Calculated properties

With r2SCAN+rVV10 on rescaled r2SCAN geometries, we obtain for one H atom captured by the V monovacancy in VC (space group No. 225) (H adjacent to 5 V, with C of the host shifted off the regular lattice sites) (remark: not checked against measurements; run without spin, though r2SCAN would give the crystal moments; the lone vacancy reconstructs, with host C displaced off the lattice sites) a binding energy of interstitial H to the vacancy (positive if they attract, without zero-point energy) of 2.13 eV and a binding energy of interstitial H to the vacancy (positive if they attract, with zero-point energy from r2SCAN) of 2.26 eV.
With r²SCAN, we obtain for hydrogen trapped by the molybdenum vacancy in Mo₃Si (space group No. 223) (hydrogen with 3 Mo and 1 Si in its coordination shell) (remark: not checked against measurements) a binding energy of interstitial H to the vacancy (positive if they attract, without zero-point energy) of 1.04 eV and a binding energy of interstitial H to the vacancy (positive if they attract, with zero-point energy) of 1.10 eV.
With r²SCAN, we obtain for H trapped at a vacancy of Ni in Ni2Si (space group Pnma) (the lowest of the inequivalent Ni sites, H next to 2 Ni and 1 Si) (remark: not checked against measurements; includes the vacancy's move to another kind of site) a binding energy of interstitial H to the vacancy (positive if they attract, without zero-point energy) of 0.38 eV and a binding energy of interstitial H to the vacancy (positive if they attract, with zero-point energy) of 0.35 eV.
With PBEsol on rescaled r2SCAN geometries, we obtain for hydrogen trapped by the carbon vacancy in WC (space group No. 187) (hydrogen with 6 W and 8 C in its coordination shell) (remark: not checked against measurements) a binding energy of interstitial H to the vacancy (positive if they attract, without zero-point energy) of 0.39 eV and a binding energy of interstitial H to the vacancy (positive if they attract, with zero-point energy from r2SCAN) of 0.57 eV.
Calculations on hydrogen trapped by the iridium vacancy in IrAl (space group No. 221) (hydrogen with 1 Ir and 4 Al in its coordination shell) with PBEsol on rescaled r2SCAN geometries (remark: not checked against measurements; the real crystal is probably full of vacancies, unlike this ideal one) yield a binding energy of interstitial H to the vacancy (positive if they attract, without zero-point energy) of 0.87 eV and a binding energy of interstitial H to the vacancy (positive if they attract, with zero-point energy from r2SCAN) of 0.85 eV.
Calculations on hydrogen trapped by the boron vacancy in TaB₂ (space group No. 191) (hydrogen with 3 Ta and 4 B in its coordination shell) with r²SCAN (remark: not checked against measurements; the real crystal is probably full of vacancies, unlike this ideal one) yield a binding energy of interstitial H to the vacancy (positive if they attract, without zero-point energy) of 1.59 eV and a binding energy of interstitial H to the vacancy (positive if they attract, with zero-point energy) of 1.60 eV.
With PBEsol on rescaled r2SCAN geometries, we obtain for H trapped at a vacancy of Ta in TaC (space group Fm-3m) (H next to 1 C) (remark: not checked against measurements) a binding energy of interstitial H to the vacancy (positive if they attract, without zero-point energy) of 1.89 eV and a binding energy of interstitial H to the vacancy (positive if they attract, with zero-point energy from r2SCAN) of 1.93 eV.
With RPBE on rescaled r2SCAN geometries, we obtain for hydrogen trapped by the nitrogen vacancy in Ti₂N (space group No. 136) (H coordinated by 6 Ti) (remark: not checked against measurements) a binding energy of interstitial H to the vacancy (positive if they attract, without zero-point energy) of 0.33 eV and a binding energy of interstitial H to the vacancy (positive if they attract, with zero-point energy from r2SCAN) of 0.37 eV.
With r²SCAN, we obtain for hydrogen trapped by the molybdenum vacancy in MoN (space group No. 62) (H coordinated by 1 N) (remark: not checked against measurements) a binding energy of interstitial H to the vacancy (positive if they attract, without zero-point energy) of 1.58 eV and a binding energy of interstitial H to the vacancy (positive if they attract, with zero-point energy) of 1.54 eV.
With r²SCAN, we obtain for H trapped at a vacancy of Hf in HfC (space group Fm-3m) (H next to 5 Hf, host C displaced off the lattice sites) (remark: not checked against measurements; the lone vacancy reconstructs, with host C displaced off the lattice sites) a binding energy of interstitial H to the vacancy (positive if they attract, without zero-point energy) of 2.07 eV and a binding energy of interstitial H to the vacancy (positive if they attract, with zero-point energy) of 2.22 eV.
With r2SCAN+rVV10 on rescaled r2SCAN geometries, we obtain for hydrogen trapped by the niobium vacancy in NbC (space group No. 225) (H coordinated by 1 C) (remark: not checked against measurements) a binding energy of interstitial H to the vacancy (positive if they attract, without zero-point energy) of 1.89 eV and a binding energy of interstitial H to the vacancy (positive if they attract, with zero-point energy from r2SCAN) of 1.93 eV.
Calculations on hydrogen trapped by the nitrogen vacancy in HfN (space group No. 225) (H coordinated by 6 Hf) with r²SCAN (remark: not checked against measurements) yield a binding energy of interstitial H to the vacancy (positive if they attract, without zero-point energy) of 1.66 eV and a binding energy of interstitial H to the vacancy (positive if they attract, with zero-point energy) of 1.80 eV.
With RPBE on rescaled r2SCAN geometries, we obtain for hydrogen trapped by the nickel vacancy in Ni₃Al (space group No. 221) (H coordinated by 5 Ni) (remark: not checked against measurements; run without spin, though r2SCAN would give the crystal moments) a binding energy of interstitial H to the vacancy (positive if they attract, without zero-point energy) of 0.21 eV and a binding energy of interstitial H to the vacancy (positive if they attract, with zero-point energy from r2SCAN) of 0.21 eV.
With r2SCAN+rVV10 on rescaled r2SCAN geometries, we obtain for hydrogen trapped by the silicon vacancy in VSi₂ (space group No. 180) (hydrogen with 2 V and 1 Si in its coordination shell) (remark: not checked against measurements) a binding energy of interstitial H to the vacancy (positive if they attract, without zero-point energy) of 1.03 eV and a binding energy of interstitial H to the vacancy (positive if they attract, with zero-point energy from r2SCAN) of 1.09 eV.
Calculations on hydrogen trapped by the aluminum vacancy in TiAlN₂ (space group No. 141) (1 N adjacent to H, one Ti atom relocated from its regular position to one of the Al sites) with PBEsol on rescaled r2SCAN geometries (remark: not checked against measurements; the lone vacancy reconstructs, with one Ti atom moved from its own site to a site of Al) yield a binding energy of interstitial H to the vacancy (positive if they attract, without zero-point energy) of 2.22 eV and a binding energy of interstitial H to the vacancy (positive if they attract, with zero-point energy from r2SCAN) of 2.20 eV.
Calculations on hydrogen trapped by the zirconium vacancy in ZrB₂ (space group No. 191) (H coordinated by 1 B) with r2SCAN+rVV10 on rescaled r2SCAN geometries (remark: not checked against measurements) yield a binding energy of interstitial H to the vacancy (positive if they attract, without zero-point energy) of 1.18 eV and a binding energy of interstitial H to the vacancy (positive if they attract, with zero-point energy from r2SCAN) of 1.22 eV.